Computed values

Task: estimate the a mean-field microkinetic model on r2SCAN+rVV10//rev-vdW-DF2 (worse than guessing on published processes) result for thermal ALD of TiSi2 on Si-terminated C49-TiSi2(021) (axes a < c < b) from TiCl4, then SiCl4, then H2 (doses: 10 Pa for 2 s then 100 Pa for 10 s then 100 Pa for 10 s, with 5 s purges) (remark: this model missed its lab check; etching; that may be false, as this functional puts deposition too far uphill).
Answer: net Si growth per cycle at 400 °C -0.67 atoms/nm² and net Ti growth per cycle at 400 °C -0.34 atoms/nm²

Task: estimate the r2SCAN with HSE06 band edges result for Au on In's site in ZnInGaO4 (R3m) (remark: spin-orbit coupling matters here, and is left out; less sure for a partly filled d or f shell; the host's gap may be too narrow).
Answer: (2+/+) thermodynamic transition level above the valence band edge 1.31 eV, (2+/+) thermodynamic transition level below the conduction band edge 1.71 eV, (+/0) thermodynamic transition level above the valence band edge 1.72 eV, donor ionization energy (+/0) 1.31 eV, acceptor ionization energy (0/−) 2.81 eV and (0/−) thermodynamic transition level below the conduction band edge 0.21 eV

Task: estimate the r2SCAN+rVV10 result for single V atom on unsupported graphene with a six-carbon hole (one ring) functionalized with H, one per rim atom on all 6 rim atoms (at the first-order saddle point of the penetration path).
Answer: atom-to-midplane distance of the sheet 0.68 angstrom, Bader charge of V 1.27 e, Hirshfeld magnetic moment of V 2.47 Bohr magnetons, total magnetic moment 3 Bohr magnetons, shortest V–H interatomic distance 1.69 angstrom and shortest V–C interatomic distance 2.00 angstrom

Task: estimate the RPBE on rescaled r2SCAN geometries result for a freestanding 0.62-nm-thick (100)-oriented thin film of Ag (Fm-3m) (3-layer slab at 300 K, current in the [001] direction) (remark: not checked against measurements).
Answer: ballistic electrical conductance per unit transverse length 7.04 G₀/nm, ballistic Landauer conductance per cross-sectional area G/A 0.863 ×10¹⁵ S/m², ballistic conductance per unit area relative to bulk 1.05 and bulk-normalized conductivity (CRTA, same τ as bulk) 0.932

Task: estimate the HSE06 on r2SCAN geometries result for an O atom (bonded to 1 In and 2 Ga at 1.82 to 2.20 Å) in a-InGaO (In:Ga = 1:5) (quenched structure 1, no defects) (remark: such values missed their lab check; a learned potential made the glass).
Answer: C_Q(¹⁷O) 4.15 MHz

Task: estimate the RPBE//rev-vdW-DF2 result for the reaction 1/2 [Al(N(CH3)2)3]2(g) + IrCp(CO)2(g) → IrAl(s) + CpH(g) + 3 CH3NCH2(g) + 2 CO(g) + H2(g) (remark: this method missed its lab check, putting depositions too far uphill).
Answer: electronic reaction energy ΔEr 3.33 eV, reaction free energy at 200 °C with each gas at 1 bar -1.32 eV, reaction free energy at 300 °C with each gas at 1 bar -2.16 eV and reaction free energy at 400 °C with each gas at 1 bar -3.00 eV

Q: What does r2SCAN+rVV10 give for the etch step (*N)2GeF2 + HF(g) + H2O(g) → (*N)GeF3···*NH + H2O(g) (HF adding across the Ge-N back bond, with H2O as the proton's relay; once the site has reacted with 1 HF; Ge in place of the reacting Si atom; the site also has a dative bond to *NH2) on β-Si3N4(0001) with surface group densities of 6.0 nm⁻² for NH2 and 6.0 nm⁻² for NH (computational cell spanning 1.50 nm² in the surface plane) (remark: this method missed its lab check on barriers)?
A: The ΔE‡ measured from the separated reactants is -0.67 eV and the ΔE‡_rev (adsorbed products → TS) is 0.63 eV.

Task: estimate the r2SCAN+rVV10//rev-vdW-DF2 result for the reaction Ru(acac)2(CO)2* → Ru(acac)2(CO)* + CO* on Ru(0001) precovered with 12.6 Si per nm² (1.59 nm² cell, acac: acetylacetonate) (remark: the same calculation in rev-vdW-DF2 missed its lab check on clean surfaces' barriers; the layer has a lower arrangement that the search missed; the search may have missed a lower arrangement of the layer; DFT didn't follow the whole path; it binds differently on the clean surface).
Answer: difference in gas-referenced transition-state energy between the covered and clean surfaces (covered − clean) 3.17 eV

Q: What does detailed balance with unit sticking on optB88-vdW//rev-vdW-DF2 give for the CH3I adsorbate on the Al/Ni-terminated NiAl(110) facet (remark: the same calculation in rev-vdW-DF2 missed its lab check on binding energies)?
A: The log10(kd/s⁻¹) for desorption at 200 °C is 10.1, the log10(kd/s⁻¹) for desorption at 300 °C is 10.8 and the log10(kd/s⁻¹) for desorption at 400 °C is 11.3.

Q: What does r2SCAN+rVV10//rev-vdW-DF2 give for Si2H6* ⟶ SiH3SiH2* + H* at the Si-terminated (011) facet of PtSi (lattice constants b < a < c) (remark: the same calculation in rev-vdW-DF2 missed its lab check)?
A: The Ea from the adsorbed reactant is 0.18 eV and the transition-state energy referenced to the vapor-phase reactant is -0.19 eV.

Task: estimate the B3LYP-D4/C-PCM result for the first transition state in the aqueous cleavage of the Zn-O bond of Zn(OH)(H2O)2-OIn(OH)2(H2O) (a cluster model of an oxide of In, Ga, Zn or Sn, such as IGZO or ITO) by H2O2 (keeping its O-O bond) (3 further explicit waters, etchant at 1 mol/L, a path on which the metal first binds the new group; at this point: Zn-O forms and 2 H transfers).
Answer: d(Zn–O) for the bond to the leaving group 1.981 angstrom, absolute value of the imaginary frequency 1032 cm⁻¹, Zn-O distance (forming bond) 2.293 angstrom and angle between the forming bond and the leaving-group bond 91 degrees

Task: estimate the DD-RSH-CAM result for C-site Zr (ZrC) in 4H-SiC (2a site, CN = 4 (Si), d_avg = 1.89 Å) (remark: less sure for a partly filled d or f shell).
Answer: (4+/3+) thermodynamic transition level above the valence band edge 0.34 eV, (4+/3+) thermodynamic transition level below the conduction band edge 3.00 eV, (3+/2+) thermodynamic transition level above the valence band edge 0.98 eV, (3+/2+) thermodynamic transition level below the conduction band edge 2.36 eV, (2+/+) thermodynamic transition level above the valence band edge 1.75 eV and (2+/+) thermodynamic transition level below the conduction band edge 1.58 eV

Task: estimate the DFT (PBEsol) result for 3-atom Ag nanocluster on adsorbate-free beta-Mo2N(001) (lowest-energy 2D structure, lying flat).
Answer: shortest intracluster Ag–Ag distance 2.72 angstrom, distance to the nearest surface N atom 2.42 angstrom, Bader charge transfer from the cluster to the support (positive when the cluster loses electrons) -0.62 e, net Hirshfeld spin moment of the cluster 0.0 Bohr magnetons and cluster/support interaction energy with the isolated cluster kept at its adsorbed geometry (positive for attraction) 5.60 eV

Task: estimate the ωB97X-D3(BJ) result for gaseous Sc(SiH2Cl)Cl2.
Answer: dipole moment μ 2.47 D

Task: estimate the CCSD(T)//PBE0-D3(BJ) result for the gas-phase reaction [ZrBr4]2 → 2 ZrBr4 (remark: not checked against measurements).
Answer: Δ_dissH(298 K) 37.6 kJ/mol

Task: estimate the r2SCAN+rVV10 result for polar orthorhombic (Pca21) ZrO2 (clamped to the polar phase's (001) plane at +2% biaxial strain, in its own lowest orientation) (remark: not checked against measurements).
Answer: ΔE relative to the polar Pca2_1 film -11.3 meV per formula unit